First-principles data

In3As2S [P-3m1] was studied in r²SCAN, where its elastic constant C33 equals 121.4 GPa, its elastic constant C44 equals 37.27 GPa, its Poisson's ratio (Hill average) equals 0.276, its longitudinal speed of sound in a polycrystal equals 4.352 km/s, its transverse speed of sound in a polycrystal equals 2.420 km/s and its elastic Debye temperature equals 283.9 K.